Computed values

| Compound | Symmetry | System | Theory | Remark | Result |
|---|---|---|---|---|---|
| Zn₂Cu₂Sr₃Sb₄ | P3̄m1, no. 164 | substitutional gold on the copper site (Au_Cu), 1 out of 8 | HSE03 | - | calculated energy gap between occupied and unoccupied states 0.000 eV |
| Pt₆Cs₁₂CP₁₁ | P1, no. 1 | - | WC | - | calculated energy gap between occupied and unoccupied states 0.150 eV |
| ZrAg₂K₂Te₄ | C222, no. 21 | substitutional niobium on the zirconium site (Nb_Zr), 1 out of 4 | DD-RSH-CAM | - | calculated energy gap between occupied and unoccupied states 1.651 eV; total spin magnetic moment of the cell 1 μ_B; maximum spin magnetic moment on a single atom 0.805 μ_B |
| Hg₃CdSe₃Te | R3m, no. 160 | substitutional iodine on the tellurium site (I_Te), 1 out of 4 | optPBE-vdW | - | calculated energy gap between occupied and unoccupied states 0.000 eV |
| Fe₆Li₆Cs₆AsS₁₁ | P1, no. 1 | - | PBEsol0 | - | calculated energy gap between occupied and unoccupied states 1.831 eV; maximum spin magnetic moment on a single atom 3.612 μ_B |
| zinc-blende AlAs | - | substitutional lithium on the aluminum site (Li_Al), 1 out of 16 | r²SCANh | - | calculated energy gap between occupied and unoccupied states 0.000 eV |
| Ga₃PSb₂ | Pmm2, no. 25 | substitutional zinc on the gallium site (Zn_Ga) (site 2 of 4), 1 out of 12 | DFT-LDA | - | calculated energy gap between occupied and unoccupied states 0.000 eV |
| Ba2BiTaO6 | R-3 | Co substituting for Ta, 1 in 4 | r²SCAN+rVV10 | - | calculated energy gap between occupied and unoccupied states 0.000 eV |
| TiPdSi | Pnma | Ag substituting for Pd, 1 in 8 | HSE06 hybrid DFT | - | calculated energy gap between occupied and unoccupied states 0.000 eV |
| Ga₂S₂Te | I4₁md, no. 109 | substitutional tantalum on the gallium site (Ta_Ga), 1 out of 16 | HISS | - | calculated energy gap between occupied and unoccupied states 1.877 eV; total spin magnetic moment of the cell 2 μ_B; maximum spin magnetic moment on a single atom 1.139 μ_B |
| GaAl5P5As | Pm | neutral Al interstitial, 24-atom cell | SCAN+rVV10 | - | calculated energy gap between occupied and unoccupied states 0.000 eV |
| cuprite Cu₂O | - | substitutional phosphorus on the copper site (P_Cu), 1 out of 32 | r²SCAN+rVV10 | doubtful: the moment doesn't fit the electron count, so bands are partly filled on this k-mesh | calculated energy gap between occupied and unoccupied states 0.000 eV |